We ran DFT (r2SCAN) on LiCd2GaTe4 in I-4, no. 82 and found that its elastic stiffness coefficient c33 is 47.54 GPa, its elastic stiffness coefficient c44 is 18.90 GPa, its Poisson's ratio from the Hill-averaged bulk and shear moduli is 0.315, its longitudinal sound velocity vl (polycrystalline) is 3.242 km s⁻¹, its speed of sound (shear waves, polycrystal) is 1.683 km s⁻¹ and its Debye temperature derived from elastic moduli is 176.3 K.
When Y4ZrN5 in I4/m, no. 87 is calculated with DFT (r2SCAN), the elastic stiffness coefficient c33 is 379.1 GPa, the elastic stiffness coefficient c44 is 136.6 GPa, the Poisson's ratio from the Hill-averaged bulk and shear moduli is 0.200, the longitudinal sound velocity vl (polycrystalline) is 7.802 km s⁻¹, the speed of sound (shear waves, polycrystal) is 4.777 km s⁻¹ and the Debye temperature derived from elastic moduli is 651.5 K.
We ran hybrid DFT (HSE06) on calcium metatantalate (CaTa2O6) in P4/mmm, no. 123 and found that its elastic stiffness coefficient c33 is 482.1 GPa, its elastic stiffness coefficient c44 is 60.18 GPa, its Poisson's ratio from the Hill-averaged bulk and shear moduli is 0.300, its longitudinal sound velocity vl (polycrystalline) is 7.252 km s⁻¹, its speed of sound (shear waves, polycrystal) is 3.875 km s⁻¹ and its Debye temperature derived from elastic moduli is 542.9 K.
When W3Si2 in P4/mbm, no. 127 (at the lattice parameters of Nb3Si2) is calculated with DFT (r2SCAN), the elastic stiffness coefficient c33 is 194.0 GPa, the elastic stiffness coefficient c44 is 106.0 GPa, the Poisson's ratio from the Hill-averaged bulk and shear moduli is 0.341, the longitudinal sound velocity vl (polycrystalline) is 4.340 km s⁻¹, the speed of sound (shear waves, polycrystal) is 2.134 km s⁻¹ and the Debye temperature derived from elastic moduli is 283.9 K.
When SrHF in P4/nmm is calculated with DFT (PBEsol), the elastic stiffness coefficient c33 is 93.02 GPa, the elastic stiffness coefficient c44 is 28.80 GPa, the Poisson's ratio from the Hill-averaged bulk and shear moduli is 0.259, the longitudinal sound velocity vl (polycrystalline) is 5.015 km s⁻¹, the speed of sound (shear waves, polycrystal) is 2.861 km s⁻¹ and the Debye temperature derived from elastic moduli is 374.7 K.
We ran DFT (PBEsol) on Cr4Al23 in P6_3/mmc, no. 194 and found that its elastic stiffness coefficient c33 is 214.3 GPa, its elastic stiffness coefficient c44 is 50.60 GPa, its Poisson's ratio from the Hill-averaged bulk and shear moduli is 0.265, its longitudinal sound velocity vl (polycrystalline) is 7.467 km s⁻¹, its speed of sound (shear waves, polycrystal) is 4.223 km s⁻¹ and its Debye temperature derived from elastic moduli is 563.9 K.
We ran DFT (PBEsol) on VCrC in P-31m, no. 162 and found that its elastic stiffness coefficient c33 is 468.8 GPa, its elastic stiffness coefficient c44 is 167.2 GPa, its Poisson's ratio from the Hill-averaged bulk and shear moduli is 0.280, its longitudinal sound velocity vl (polycrystalline) is 8.763 km s⁻¹, its speed of sound (shear waves, polycrystal) is 4.845 km s⁻¹ and its Debye temperature derived from elastic moduli is 744.6 K.
When Y3NiIn5 in P-62m, no. 189 is calculated with DFT (PBEsol), the elastic stiffness coefficient c33 is 115.6 GPa, the elastic stiffness coefficient c44 is 67.53 GPa, the Poisson's ratio from the Hill-averaged bulk and shear moduli is 0.239, the longitudinal sound velocity vl (polycrystalline) is 4.401 km s⁻¹, the speed of sound (shear waves, polycrystal) is 2.576 km s⁻¹ and the Debye temperature derived from elastic moduli is 300.2 K.